Simulation summary

With PBEsol, we obtain for tetragonal BaSr4Au2O8 (I4/mmm) a theoretical band-gap energy of 1.39 eV.
With N12-SX, we obtain for the (001) surface of Sr4CaO5 (I4/m) (5.1 Å film) a theoretical band-gap energy of 3.10 eV.
Calculations on monoclinic Pd8Au2Te (100) (C2/m) (20.6 Å film) with HSE06 yield a theoretical band-gap energy of 0.00 eV.
With WC, we obtain for hexagonal MoRu2 (0001) (P6_3/mmc) (6.5 Å film) a theoretical band-gap energy of 0.00 eV.
Calculations on the (001) surface of SrMg4Ag2 (P42/mnm) (6.8 Å film) with HSE12s yield a theoretical band-gap energy of 0.00 eV.
With MS-PBEl, we obtain for trigonal ZrW2CrMo2N6 (P312) a theoretical band-gap energy of 0.00 eV.
With HSE06, we obtain for monoclinic BaIrRh2In4 (C2/m) a theoretical band-gap energy of 0.00 eV.
Calculations on a (010)-oriented film of In5Ge (about 8 Å thick, with Al for the outermost In) with SG4 yield a theoretical band-gap energy of 0.00 eV.
Calculations on a (110) film of Pt8Pd (about 12 Å thick ({100} on the underlying cubic axes), with Ir for the outermost Pt) with HSE06 yield a theoretical band-gap energy of 0.00 eV.
With HSE06, we obtain for orthorhombic Pt3Ni (110) (Pmmm) (4.4 Å film) a theoretical band-gap energy of 0.00 eV.
Calculations on tetragonal Zr2AuGe2 (100) (P4/mbm) (3.4 Å film) with HSE06 yield a theoretical band-gap energy of 0.00 eV.
With r2SCAN, we obtain for monoclinic LaYMo2N6 (Pm) a theoretical band-gap energy of 1.53 eV.
With HSE06, we obtain for tetragonal RuRh2Pt (100) (I-4m2) (9.5 Å film) a theoretical band-gap energy of 0.00 eV.
With HSE06, we obtain for rhombohedral BaThSb2 (11-20) (R-3m) (9.2 Å film) a theoretical band-gap energy of 0.83 eV.
Calculations on tetragonal Pt8In (100) (I4/mmm) (16.8 Å film) with HSE12s yield a theoretical band-gap energy of 0.00 eV.
Calculations on rhombohedral AlB4P3Sb2 (R3m) with HSE06 yield a theoretical band-gap energy of 0.88 eV.
Calculations on trigonal SrCaAg2As2 (11-20) (P-3m1) (6.7 Å film) with HISS yield a theoretical band-gap energy of 0.68 eV.
With r2SCAN, we obtain for trigonal Ni3Ga2Al (P-3m1) a theoretical band-gap energy of 0.00 eV.
With sX-LDA, we obtain for monoclinic Cs2NH5 (010) (Cm) (4.4 Å film) a theoretical band-gap energy of 2.96 eV.
Calculations on a sheet of NiPSe3 (R-3) (1 layer) with PBEsol+DMFT (remark: not the ground state) yield a theoretical band-gap energy of 1.98 eV. In the lab, bulk NiPSe3 (C2/m) shows an optical gap of 1.2 eV.
With PBEsol, we obtain for a (100) film of SrCo2Ga2 (about 10 Å thick) a theoretical band-gap energy of 0.00 eV.
Calculations on monoclinic TiNbCoSi2 (C2/m) with PBEsol+DMFT yield a theoretical band-gap energy of 0.00 eV.
With r2SCAN, we obtain for orthorhombic MnAuGa2 (Pmma) a theoretical band-gap energy of 0.00 eV.
With HSE06, we obtain for a (11-20)-oriented film of BaAuGe (about 9 Å thick (on the ordered crystal's own axes), with La for the outermost Ba) a theoretical band-gap energy of 0.00 eV.